{"compound": "ordered W₀.₅Mo₀.₅Se₂", "space_group": "Cmm2", "system": "Nb incorporated on the Mo sublattice", "method": "r²SCAN+rVV10 with HSE06 band edges", "transition level above valence band (0/-1) [eV]": 0.10, "transition level below conduction band (0/-1) [eV]": 1.40}
{"compound": "magnesium hydroxide fluoride (Mg(OH)F)", "space_group": "Pnma", "system": "(100) slab, terminated by O over H, from the bulk band edges", "method": "HSE06", "ionization potential [eV]": 7.46}
{"compound": "LaMn₂Ge₂", "space_group": "I4/mmm", "system": "neutral Mn vacancy defect, Mn-rich chemical potentials", "method": "r2SCAN", "unrelaxed formation energy [eV]": 1.45, "change of net moment [μB]": 4.3}
{"compound": "SrAu₂Ge₂", "space_group": "I4/mmm", "system": "(001) slab, terminated by half a plane of Au over Ge", "method": "r2SCAN", "tensile surface stress averaged over directions [N/m]": 0.2}